* Ta2CrS5Se (space group Cm), sheet, 2 layers: HSE06+D3(BJ) (remark: doubtful) WF 5.78 eV
* NbTi2SnS8 (space group C2), ultrathin sheet, 2-layer slab: rVV10 WF 5.88 eV